Q: What does r2SCAN molecular dynamics give for the recoil ejection of Si from the surface of reconstructed bare β-Si<sub>3</sub>N<sub>4</sub>(0001) (1.50 nm² slab at 0 K, Si launched at 19.68 eV along the outward normal from 0.61 Å below the top atom, 4 bonds to substrate N, single run)?
A: The height of the Si atom above its initial position at 43.07 fs is 3.54 angstrom, the height of the Si atom above its initial position at 53.1 fs is 4.03 angstrom, the height of the Si atom above its initial position at 66.2 fs is 4.56 angstrom, the height of the Si atom above its initial position at 80.64 fs is 5.02 angstrom and the height of the Si atom above its initial position at 100.58 fs is 5.54 angstrom.